Relaxed structures from a DFT study of Hf on Si's site at the perfect screw dislocation in Si (Fd-3m)

They can include metastable forms and reference structures, such as a clean host or a free molecule. Learned potentials proposed many of the starting structures, and made any amorphous part.

The defect in the dipole's cell (HfSi575, charge -2), relaxed in r2SCAN:
576
Lattice="20.3435 -18.8596 1.9249 19.8426 18.8596 -1.9245 0 0 15.3992" pbc="T T T"
Si 28.891 9.811 -0.954
Si 13.281 8.982 -0.719
Si 26.659 9.06 -0.739
Si 13.279 6.621 -0.641
Si 15.505 9.775 -0.563
Si 24.413 13.012 -0.576
Si 17.766 5.873 -0.465
Si 24.443 5.917 -0.53
Si 19.985 6.681 -0.451
Si 19.976 9.038 -0.496
Si 22.197 9.844 -0.536
Si 15.504 12.132 -0.535
Si 22.191 12.203 -0.486
Si 17.723 12.934 -0.45
Si 17.795 3.519 -0.32
Si 17.705 15.29 -0.32
Si 19.914 16.105 -0.292
Si 15.741 0.361 -0.027
Si 22.281 0.409 -0.04
Si 32.487 0.353 -0.025
Si 39.04 0.384 0.005
Si 19.837 18.457 -0.045
Si 13.574 -0.454 0.051
Si 26.677 -0.368 0.059
Si 5.589 0.444 0.083
Si 24.658 -3.51 0.391
Si 13.509 -2.813 0.364
Si 5.48 2.788 0.361
Si 34.53 3.485 0.404
Si 26.877 -2.692 0.53
Si 28.766 0.557 0.469
Si 32.316 2.676 0.543
Si 11.322 -3.7 0.648
Si 7.714 3.509 0.609
Si 11.307 -6.02 0.722
Si 7.709 5.884 0.699
Si 29.158 -6.654 0.82
Si 30.012 6.671 0.854
Si 30.021 9.029 0.926
Si 9.054 -6.688 1.044
Si 9.925 6.653 1.04
Si 9.927 9.019 0.954
Si 31.376 -5.89 1.149
Si 31.391 -3.516 1.224
Si 27.758 6.015 1.179
Si 12.164 9.762 1.169
Si 25.548 9.849 1.232
Si 12.205 2.679 1.347
Si 27.741 3.699 1.258
Si 14.412 5.842 1.329
Si 25.547 12.214 1.296
Si 6.764 -2.662 1.378
Si 16.634 6.644 1.434
Si 23.326 6.705 1.404
Si 16.628 9 1.379
Si 23.321 9.062 1.371
Si 18.849 9.804 1.427
Si 14.389 12.907 1.384
Si 4.545 -3.485 1.501
Si 33.615 -2.793 1.525
Si 25.564 2.795 1.546
Si 14.428 3.485 1.486
Si 21.106 5.902 1.481
Si 18.841 12.16 1.469
Si 21.059 12.967 1.462
Si 10.288 -0.548 1.608
Si 18.917 2.734 1.639
Si 21.128 3.547 1.618
Si 21.031 15.322 1.604
Si 33.544 -0.452 1.88
Si 23.335 -0.381 1.939
Si 2.186 0.416 1.909
Si 12.41 0.355 1.887
Si 18.985 0.384 1.914
Si 25.497 0.438 1.88
Si 35.745 0.362 1.938
Si 16.781 -0.432 1.96
Si 6.667 -0.339 2.032
Si 19.146 -16.124 2.184
Si 21.358 -15.308 2.205
Si 21.287 -3.54 2.208
Si 16.837 -2.785 2.189
Si 21.342 -12.952 2.334
Si 19.091 -6.7 2.34
Si 21.31 -5.894 2.347
Si 14.625 -3.59 2.293
Si 23.498 -2.724 2.253
Si 35.66 2.708 2.276
Si 4.352 3.574 2.287
Si 16.882 -12.215 2.379
Si 23.561 -12.149 2.408
Si 16.877 -9.859 2.428
Si 23.566 -9.791 2.438
Si 19.098 -9.055 2.383
Si 14.634 -5.945 2.423
Si 14.66 -13.016 2.474
Si 25.795 -6.629 2.505
Si 10.158 -2.772 2.516
Si 12.414 -9.091 2.627
Si 25.787 -8.984 2.571
Si 12.418 -6.742 2.634
Si 28.048 -3.487 2.562
Si 31.158 3.5 2.577
Si 28.031 -5.856 2.685
Si 8.81 2.865 2.655
Si 31.151 5.862 2.71
Si 8.705 0.559 2.933
Si 28.759 0.606 2.92
Si 28.894 9.834 2.904
Si 7.937 -5.866 3.034
Si 11.059 5.847 3.034
Si 32.517 -6.747 3.074
Si 28.903 2.914 3.111
Si 13.288 8.975 3.136
Si 26.658 9.09 3.144
Si 7.948 -3.496 3.155
Si 30.264 -2.755 3.151
Si 11.061 3.481 3.181
Si 13.29 6.62 3.215
Si 26.653 6.74 3.155
Si 24.437 5.936 3.332
Si 15.509 9.774 3.29
Si 22.195 9.836 3.312
Si 15.505 12.13 3.322
Si 24.411 12.999 3.262
Si 34.729 -3.598 3.44
Si 17.76 5.867 3.385
Si 19.981 6.674 3.397
Si 19.973 9.031 3.353
Si 22.189 12.194 3.361
Si 17.723 12.936 3.404
Si 36.938 -2.788 3.55
Si 3.396 -2.717 3.483
Si 15.568 2.7 3.474
Si 17.786 3.511 3.528
Si 24.449 3.581 3.463
Si 17.701 15.292 3.54
Si 22.242 2.769 3.568
Si 19.909 16.106 3.566
Si 3.228 -0.378 3.828
Si 36.897 -0.436 3.81
Si 26.743 -0.331 3.771
Si 15.617 0.359 3.84
Si 22.287 0.42 3.847
Si 13.39 -0.458 3.937
Si 20.102 -0.402 3.868
Si 5.396 0.436 3.904
Si 32.517 0.365 3.884
Si 39.093 0.383 3.851
Si 19.818 18.454 3.855
Si 22.485 -16.094 4.105
Si 18.031 -15.342 4.148
Si 17.958 -3.569 4.129
Si 20.169 -2.755 4.105
Si 30.397 -0.55 4.108
Si 24.643 -3.491 4.237
Si 13.499 -2.802 4.214
Si 5.462 2.794 4.214
Si 18.006 -12.986 4.284
Si 24.682 -12.932 4.336
Si 20.226 -12.179 4.272
Si 20.221 -9.822 4.31
Si 22.444 -9.018 4.349
Si 15.758 -6.725 4.337
Si 22.441 -6.66 4.296
Si 17.976 -5.923 4.26
Si 26.86 -2.669 4.348
Si 34.526 3.491 4.262
Si 13.539 -12.234 4.444
Si 15.759 -9.08 4.37
Si 24.663 -5.854 4.388
Si 32.305 2.69 4.405
Si 26.907 -12.154 4.503
Si 13.54 -9.882 4.508
Si 26.911 -9.799 4.512
Si 11.265 -3.522 4.463
Si 7.651 3.679 4.495
Si 11.269 -5.897 4.559
Si 7.666 5.998 4.564
Si 29.151 -6.69 4.67
Si 30.021 6.666 4.699
Si 29.142 -9.048 4.751
Si 9.928 9.019 4.806
Si 30.022 9.026 4.771
Si 9.052 -6.663 4.904
Si 9.919 6.662 4.887
Si 31.404 -6.027 4.98
Si 31.425 -3.704 5.01
Si 27.792 5.932 5.035
Si 12.169 9.741 5.032
Si 27.792 3.576 5.118
Si 25.531 9.88 5.091
Si 6.773 -2.695 5.2
Si 12.216 2.65 5.226
Si 14.409 5.835 5.189
Si 16.629 8.997 5.232
Si 23.314 9.068 5.226
Si 25.532 12.232 5.155
Si 14.386 12.906 5.239
Si 4.552 -3.503 5.338
Si 14.435 3.472 5.347
Si 21.1 5.906 5.335
Si 16.634 6.638 5.287
Si 23.317 6.712 5.262
Si 18.852 9.803 5.278
Si 18.846 12.16 5.319
Si 21.067 12.969 5.311
Si 33.606 -2.817 5.363
Si 25.578 2.797 5.388
Si 8.688 0.532 5.456
Si 18.914 2.736 5.49
Si 21.125 3.55 5.473
Si 21.042 15.326 5.452
Si 33.659 -0.463 5.723
Si 6.567 -0.371 5.737
Si 25.659 0.451 5.697
Si 16.796 -0.431 5.77
Si 23.449 -0.37 5.78
Si 2.184 0.411 5.82
Si 18.992 0.385 5.753
Si 35.823 0.353 5.784
Si 12.305 0.325 5.881
Si 19.162 -16.126 6.036
Si 16.836 -2.782 6.032
Si 21.372 -15.316 6.055
Si 14.624 -3.591 6.14
Si 21.293 -3.53 6.062
Si 23.507 -2.715 6.108
Si 35.67 2.695 6.12
Si 4.347 3.57 6.146
Si 21.349 -12.96 6.185
Si 16.884 -12.21 6.233
Si 19.101 -9.05 6.236
Si 19.095 -6.694 6.194
Si 21.314 -5.886 6.198
Si 14.662 -13.012 6.332
Si 23.568 -12.157 6.259
Si 16.879 -9.853 6.281
Si 23.563 -9.802 6.287
Si 25.784 -6.661 6.346
Si 14.637 -5.945 6.266
Si 25.79 -9.023 6.414
Si 12.412 -6.725 6.437
Si 28.001 -3.517 6.372
Si 8.819 2.755 6.363
Si 31.14 3.492 6.438
Si 12.411 -9.082 6.451
Si 28.007 -5.88 6.523
Si 10.168 -2.879 6.509
Si 30.39 -0.596 6.588
Si 31.142 5.859 6.562
Si 30.256 -2.906 6.839
Si 10.269 -0.573 6.785
Si 28.893 9.821 6.752
Si 32.525 -6.779 6.941
Si 7.92 -5.86 6.895
Si 11.043 5.846 6.879
Si 7.919 -3.495 7.035
Si 28.914 2.813 7.021
Si 11.03 3.478 7.003
Si 26.65 6.744 6.968
Si 13.282 8.974 7.001
Si 26.655 9.089 6.974
Si 13.279 6.616 7.071
Si 15.506 9.771 7.141
Si 24.414 13.011 7.128
Si 17.766 5.874 7.238
Si 24.442 5.932 7.177
Si 19.976 9.038 7.207
Si 22.197 9.844 7.168
Si 15.504 12.127 7.172
Si 22.191 12.202 7.217
Si 34.718 -3.598 7.291
Si 3.416 -2.721 7.327
Si 15.585 2.705 7.333
Si 24.462 3.576 7.313
Si 19.985 6.681 7.253
Si 17.723 12.931 7.252
Si 36.922 -2.788 7.407
Si 22.253 2.767 7.415
Si 17.796 3.52 7.383
Si 17.701 15.286 7.385
Si 19.911 16.103 7.409
Si 32.383 0.287 7.601
Si 3.367 -0.378 7.689
Si 20.12 -0.4 7.713
Si 26.686 -0.369 7.709
Si 36.818 -0.444 7.724
Si 15.741 0.364 7.679
Si 22.337 0.418 7.686
Si 39.02 0.376 7.732
Si 19.834 18.455 7.667
Si 13.575 -0.452 7.753
Si 5.591 0.442 7.786
Si 28.802 0.579 7.801
Si 22.477 -16.095 7.972
Si 18.034 -15.343 7.994
Si 17.957 -3.561 7.979
Si 20.172 -2.752 7.958
Si 18.008 -12.988 8.132
Si 20.226 -12.181 8.118
Si 22.439 -6.664 8.145
Si 17.973 -5.918 8.111
Si 24.65 -3.506 8.082
Si 13.512 -2.81 8.066
Si 5.48 2.787 8.063
Si 34.513 3.458 8.1
Si 24.682 -12.935 8.197
Si 20.222 -9.825 8.159
Si 15.756 -9.078 8.222
Si 22.443 -9.022 8.198
Si 15.753 -6.721 8.19
Si 24.661 -5.866 8.231
Si 26.868 -2.703 8.208
Si 32.297 2.627 8.221
Si 13.529 -12.224 8.296
Si 11.324 -3.696 8.349
Si 7.714 3.508 8.31
Si 26.899 -12.14 8.402
Si 13.527 -9.86 8.355
Si 26.904 -9.792 8.388
Si 11.31 -6.016 8.424
Si 7.708 5.884 8.401
Si 29.135 -6.688 8.515
Si 29.139 -9.048 8.604
Si 30.024 6.67 8.555
Si 30.026 9.029 8.627
Si 9.057 -6.681 8.747
Si 9.925 6.654 8.744
Si 9.925 9.019 8.658
Si 31.381 -6.007 8.812
Si 31.434 -3.677 8.776
Si 27.774 3.69 8.931
Si 27.773 6.008 8.869
Si 12.156 9.777 8.886
Si 25.548 9.852 8.948
Si 12.205 2.68 9.048
Si 14.41 5.847 9.04
Si 25.547 12.216 9.005
Si 6.765 -2.663 9.08
Si 16.634 6.645 9.137
Si 23.327 6.707 9.112
Si 16.627 9.002 9.083
Si 23.321 9.064 9.076
Si 18.849 9.805 9.13
Si 14.383 12.915 9.084
Si 4.546 -3.486 9.203
Si 33.586 -2.806 9.211
Si 25.597 2.807 9.24
Si 14.426 3.488 9.191
Si 21.107 5.902 9.185
Si 18.841 12.16 9.171
Si 21.059 12.967 9.163
Si 10.287 -0.547 9.307
Si 18.922 2.734 9.342
Si 21.134 3.546 9.323
Si 21.03 15.321 9.304
Si 33.312 -0.485 9.639
Si 2.185 0.415 9.613
Si 12.408 0.356 9.586
Si 18.999 0.384 9.617
Si 25.648 0.457 9.609
Si 16.79 -0.431 9.661
Si 23.446 -0.363 9.668
Si 6.673 -0.338 9.733
Si 35.584 0.321 9.654
Si 19.136 -16.131 9.897
Si 21.35 -15.314 9.911
Si 21.3 -3.532 9.912
Si 16.841 -2.784 9.891
Si 21.336 -12.959 10.039
Si 19.096 -6.699 10.041
Si 21.317 -5.889 10.048
Si 14.627 -3.589 9.995
Si 23.52 -2.715 9.955
Si 35.611 2.672 9.989
Si 4.353 3.577 9.989
Si 16.875 -12.226 10.08
Si 23.556 -12.155 10.11
Si 16.875 -9.865 10.129
Si 23.559 -9.799 10.138
Si 19.098 -9.057 10.084
Si 14.636 -5.944 10.125
Si 14.651 -13.035 10.172
Si 25.779 -6.643 10.197
Si 28.045 -3.517 10.213
Si 10.158 -2.77 10.217
Si 29.094 0.538 10.206
Si 12.417 -9.089 10.329
Si 25.779 -8.996 10.269
Si 12.42 -6.74 10.335
Si 31.174 3.464 10.27
Si 28.008 -5.878 10.379
Si 8.812 2.867 10.356
Si 31.154 5.832 10.404
Si 30.316 -2.804 10.551
Si 8.708 0.561 10.635
Si 28.896 9.825 10.606
Si 7.937 -5.865 10.738
Si 28.933 2.813 10.742
Si 11.06 5.851 10.737
Si 32.503 -6.725 10.796
Si 26.667 9.065 10.848
Si 7.949 -3.495 10.858
Si 11.062 3.484 10.882
Si 13.285 6.637 10.923
Si 26.671 6.703 10.861
Si 13.279 9 10.851
Si 24.446 5.925 11.033
Si 15.506 9.782 10.992
Si 22.194 9.838 11.014
Si 15.5 12.139 11.021
Si 24.41 13.001 10.966
Si 34.712 -3.591 11.135
Si 17.76 5.867 11.085
Si 19.98 6.675 11.098
Si 19.973 9.032 11.054
Si 22.189 12.195 11.062
Si 17.719 12.941 11.103
Si 36.922 -2.786 11.247
Si 3.395 -2.717 11.183
Si 15.567 2.698 11.173
Si 17.785 3.511 11.227
Si 24.468 3.569 11.163
Si 17.695 15.297 11.234
Si 22.256 2.764 11.269
Si 19.905 16.108 11.262
Si 3.236 -0.377 11.526
Si 36.838 -0.433 11.494
Si 26.907 -0.322 11.546
Si 15.613 0.356 11.534
Si 22.32 0.414 11.547
Si 39.053 0.381 11.542
Si 19.819 18.457 11.531
Si 13.386 -0.46 11.633
Si 20.125 -0.405 11.563
Si 5.402 0.439 11.602
Si 32.031 0.167 11.674
Si 22.485 -16.094 11.808
Si 17.963 -3.572 11.829
Si 20.176 -2.757 11.807
Si 17.993 -15.366 11.853
Si 24.653 -3.501 11.937
Si 13.496 -2.804 11.913
Si 5.467 2.798 11.913
Si 17.988 -13.006 11.987
Si 24.685 -12.929 12.037
Si 20.211 -12.19 11.973
Si 20.216 -9.831 12.012
Si 15.759 -6.73 12.038
Si 22.442 -6.663 11.999
Si 17.977 -5.927 11.96
Si 26.882 -2.68 12.031
Si 34.442 3.424 11.968
Si 13.535 -12.25 12.143
Si 15.756 -9.088 12.07
Si 22.441 -9.023 12.05
Si 24.668 -5.862 12.09
Si 32.214 2.555 12.127
Si 26.91 -12.146 12.205
Si 13.538 -9.894 12.208
Si 26.915 -9.789 12.213
Si 11.263 -3.525 12.163
Hf 29.542 -1.038 12.188
Si 7.655 3.686 12.195
Si 11.268 -5.901 12.259
Si 7.671 6.006 12.265
Si 29.146 -6.67 12.361
Si 30.021 6.633 12.396
Si 29.145 -9.032 12.452
Si 9.931 9.037 12.505
Si 30.019 9.001 12.469
Si 9.052 -6.67 12.604
Si 9.923 6.675 12.587
Si 31.366 -5.912 12.671
Si 31.394 -3.551 12.662
Si 27.813 5.834 12.727
Si 12.153 9.81 12.733
Si 27.833 3.439 12.824
Si 25.535 9.869 12.787
Si 6.773 -2.693 12.9
Si 12.215 2.649 12.925
Si 14.41 5.833 12.885
Si 16.628 8.999 12.929
Si 23.316 9.063 12.924
Si 25.534 12.224 12.853
Si 14.381 12.925 12.937
Si 4.551 -3.502 13.04
Si 14.434 3.47 13.044
Si 21.101 5.904 13.031
Si 16.633 6.64 12.985
Si 23.32 6.706 12.958
Si 18.851 9.805 12.976
Si 18.846 12.163 13.016
Si 21.065 12.972 13.01
Si 33.605 -2.78 13.061
Si 25.588 2.758 13.087
Si 21.041 15.329 13.148
Si 8.689 0.534 13.157
Si 18.912 2.734 13.185
Si 21.124 3.549 13.166
Si 6.568 -0.37 13.437
Si 33.561 -0.423 13.368
Si 18.982 0.382 13.434
Si 25.679 0.415 13.416
Si 16.789 -0.437 13.459
Si 23.455 -0.381 13.493
Si 2.185 0.415 13.508
Si 35.756 0.357 13.462
Si 12.305 0.324 13.579
Si 19.15 -16.129 13.733
Si 16.833 -2.787 13.729
Si 21.364 -15.316 13.752
Si 14.621 -3.597 13.838
Si 21.299 -3.538 13.762
Si 23.519 -2.725 13.812
Si 35.653 2.697 13.813
Si 4.35 3.576 13.843
Si 21.348 -12.958 13.884
Si 16.853 -12.24 13.934
Si 19.089 -9.063 13.936
Si 19.09 -6.704 13.894
Si 21.312 -5.895 13.9
Si 14.627 -13.063 14.033
Si 23.57 -12.151 13.958
Si 16.866 -9.876 13.981
Si 23.571 -9.792 13.988
Si 14.633 -5.952 13.965
Si 12.405 -9.096 14.149
Si 25.801 -9.004 14.116
Si 12.408 -6.737 14.136
Si 25.801 -6.637 14.052
Si 28.047 -3.456 14.089
Si 8.82 2.757 14.062
Si 28.033 -5.842 14.221
Si 10.166 -2.88 14.208
Si 31.105 3.456 14.154
Si 31.125 5.829 14.271
Si 10.269 -0.574 14.484
Si 32.493 -6.681 14.645
Si 7.92 -5.863 14.593
Si 30.294 -2.769 14.591
Si 30.425 -0.405 14.622
Si 11.044 5.848 14.575
Si 26.661 6.706 14.649
Si 7.918 -3.497 14.734
Si 11.031 3.48 14.702
Si 28.905 2.734 14.82
Si 34.712 -3.582 14.982
Si 3.414 -2.718 15.024
Si 15.584 2.701 15.028
Si 24.458 3.56 15.003
Si 36.922 -2.782 15.104
Si 22.243 2.761 15.107
Si 3.363 -0.375 15.382
Si 20.079 -0.407 15.398
Si 36.844 -0.432 15.368
Si 22.48 -16.091 15.665
Si 18.022 -15.344 15.689
Si 17.95 -3.568 15.675
Si 20.164 -2.758 15.65
Si 18.003 -12.99 15.829
Si 20.223 -12.182 15.815
Si 22.441 -6.666 15.847
Si 17.966 -5.925 15.809
Si 24.687 -12.928 15.895
Si 20.222 -9.827 15.857
Si 15.747 -9.088 15.92
Si 22.443 -9.022 15.897
Si 15.746 -6.73 15.887
Si 24.665 -5.866 15.937
Si 13.512 -12.243 15.996
Si 26.905 -12.128 16.101
Si 13.519 -9.875 16.054
Si 26.914 -9.775 16.089
Si 29.149 -9.023 16.303
